Computed values

| compound | space group | case | functional | result | experimental value |
|---|---|---|---|---|---|
| Ba3(PO4)2 | R-3m | - | r²SCAN | density 5.22 g/cm³; energy above competing phases -144 meV/atom; cohesive energy 5.89 eV/atom | density = 5.25 g/cm³ |
| orthorhombic HgZr3O | No. 63 | - | the RPA on the bulk modulus (on r²SCAN's orbitals) | bulk modulus by the RPA 147 GPa | - |
| tetragonal Al2GeTe | No. 122 | - | HSE | calculated least direct gap 1.63 eV; calculated band gap with spin-orbit coupling 1.46 eV | - |
| orthorhombic CoSeS | No. 31 | - | r²SCAN | largest atomic moment 1.09 μB; magnetisation 0.24 T; size of the spin polarisation at Fermi level 100 %; lead of parallel spins over the best other order 64 meV per magnetic atom | - |
| orthorhombic MnW3B3 | No. 63 | - | r²SCAN | energy of formation -0.38 eV/atom | - |
| rock-salt CaO | Fm-3m | - | diffusion Monte Carlo on cohesion (with LDA's fixed nodes, against r²SCAN) | correction by diffusion Monte Carlo to the cohesive energy -0.15 eV per atom | - |
| monoclinic SiI2Br | No. 12 | (33-1) facet | r²SCAN+rVV10 | surface energy 0.11 J/m2 | - |
| tetragonal Zn2CdMgS4 | No. 121 | - | derived from G0W0@HSE06 | widening of HSE06's gap by G0W0 0.70 eV | - |
| hexagonal Co4FeTh | No. 187 | (21-31) facet | r²SCAN | surface energy 1.97 J/m2 | - |
| SrPd2Zn3 | P6/mmm | - | r²SCAN | shear modulus 35.9 GPa; Young's modulus 94.9 GPa | - |
| ThAu2Cd | Fm-3m | (331) surface | r²SCAN | work function 3.78 eV | - |
| chalcopyrite cadmium silicon arsenide | No. 122 | - | r²SCAN+rVV10 | density 5.09 g/cm³; energy above competing phases -49 meV/atom; cohesive energy 3.26 eV/atom | density = 5.117 g/cm³ (chalcopyrite, X-ray) |